Computed values

Formula & Symmetry & Functional & Superconducting temperature by anisotropic Eliashberg theory [K] & experiment \\
\hline
ThGa2 & I41/amd & anisotropic Eliashberg theory in PBEsol & 0.0 & superconducting temperature = 2.56 K (Cc type, tetragonal) \\
TiTa2W & F-43m & anisotropic Eliashberg theory in PBEsol & 10.4 & - \\